an O vacancy near the interface of SiO2 on Si(110), 4.7 Å into the amorphous SiO2 from interface 2, at a site bonded to 2 Si by TASK (remark: one site in one model; one charge is only metastable; the same calculation in HSE06 missed its lab check) -> Fermi energy relative to the Si VBM at which charge states +2 and 0 are equally stable -1.31 eV, Fermi energy relative to the Si VBM at which charge states +1 and 0 are equally stable -2.87 eV
dangling bond on a silicon atom with two Si and one O nearest neighbors, in the vicinity of the Al2O3/Si(001) interface, 0.6 Å inside the Si from interface 1, where its top (001) surface meets Al2O3 by HISS (remark: one site in one model; the same calculation in HSE06 failed its lab check) -> Fermi energy relative to the Si VBM at which charge states +1 and 0 are equally stable 0.67 eV, Fermi energy relative to the Si VBM at which charge states 0 and -1 are equally stable 1.29 eV
an O vacancy near the interface of HfSiO4 on Si(001), 5.7 Å into the amorphous HfSiO4 from interface 2, the lower (001) face of Si against HfSiO4, at a site bonded to 2 Si by HISS (remark: one site in one model; not converged with the cell's size; a lower structure may be missing; the same calculation in HSE06 missed its lab check) -> Fermi energy relative to the Si VBM at which charge states +2 and 0 are equally stable 0.04 eV
interstitial hydrogen near the interface between Si4O5N2 and Si(001), host a-Si4O5N2, depth from interface 2: 1.9 Å, bonded neighbors: 1 N at q = +1, 1 Si at q = -1 by TASK (remark: one site in one model; its depth differs with its charge; the same calculation in HSE06 missed its lab check) -> Fermi energy relative to the Si VBM at which charge states +1 and -1 are equally stable 0.75 eV
near-interface O vacancy in HfO2/Si(001), 1.0 Å into the amorphous HfO2 from interface 2, the lower (001) face of Si against HfO2, at a site bonded to 1 Hf + 1 Si by HISS (remark: one site in one model; the same calculation in HSE06 missed its lab check) -> Fermi energy relative to the Si VBM at which charge states +1 and 0 are equally stable 0.25 eV
an N dangling bond (backed by two Si) with added H near the interface of Si2N2O on Si(001), 0.4 Å into the amorphous Si2N2O from interface 1 by HISS (remark: one site in one model; a metastable level in HSE06; a lower structure may be missing; its depth differs with its charge; the same calculation in HSE06 missed its lab check) -> Fermi energy relative to the Si VBM at which charge states +2 and +1 are equally stable 0.20 eV
interstitial H near the interfaces of Hf0.5Zr0.5O2 on an interfacial SiO2 layer on Si(001), 1.0 Å deep in the Si from interface 1, upper Si(001) surface facing SiO2, bonds to 2 Si at charge +1 vs. 1 Si at charge -1 by r²SCAN (remark: one site in one model; a metastable level in HSE06; a lower state of another sort isn't counted; not converged with the cell's size; its depth differs with its charge; the same calculation in HSE06 missed its lab check) -> Fermi energy relative to the Si VBM at which charge states 0 and -1 are equally stable 0.11 eV
interstitial hydrogen near the interface between Si3N4 and Si(001), 0.3 Å on the Si side of interface 2, coordinated by 1 N at charge +1 and by 1 Si at charge -1 by r²SCAN (remark: one site in one model; one charge is only metastable; the H stays a proton, with its electrons on the stack's own atoms; the same calculation in HSE06 missed its lab check) -> Fermi energy relative to the Si VBM at which charge states 0 and -1 are equally stable -0.01 eV